According to DFT-r2SCAN, a neutral vacancy on the phosphorus sublattice (VP) (site 4 of 5) in a sheet of AsP5 (30-atom cell) has a total spin magnetic moment of the cell of 1 μ_B and a maximum atom-resolved spin moment of 0.289 μ_B.
At the optB86b-vdW level, tin-site gold (AuSn) in Ca2SnO4 (space group #55) (1 in 4) shows a total spin magnetic moment of the cell of 0.998 μ_B and a maximum atom-resolved spin moment of 0.329 μ_B.
At the DFT-PBEsol level, cadmium-site lithium (LiCd) in FrCdCl3 (space group #221) (1 in 8) (remark: doubtful) shows a total spin magnetic moment of the cell of 0.999 μ_B.
At the HLE17 level, In substituting for Pt (next to 3 S and 3 Se) in a sheet of VPt3S4Se4 (1 in 9) shows a total spin magnetic moment of the cell of 2 μ_B and a maximum atom-resolved spin moment of 1.661 μ_B.
According to LDA+U, indium-site zinc (ZnIn) in 3R-CuInO2 (1 in 7) has a total spin magnetic moment of the cell of 1 μ_B and a maximum atom-resolved spin moment of 0.135 μ_B.
At the DFT-PBEsol level, tellurium-site iodine (ITe) (site 2 of 2) in a sheet of Mo5S7SeTe2 (16.7% I) shows a total spin magnetic moment of the cell of 1 μ_B and a maximum atom-resolved spin moment of 0.381 μ_B.
At the DFT-PBEsol level, selenium-site antimony (SbSe) (site 1 of 3) in Be2ZnSe3 (space group #9) (1 in 18) (remark: doubtful: the moment doesn't fit the electron count, so bands are partly filled on this k-mesh) shows a total spin magnetic moment of the cell of 0.889 μ_B and a maximum atom-resolved spin moment of 0.180 μ_B.
At the SOGGA11 level, indium-site vanadium in chalcopyrite CuInS2 (1 in 8) shows a total spin magnetic moment of the cell of 1.941 μ_B and a maximum atom-resolved spin moment of 1.785 μ_B.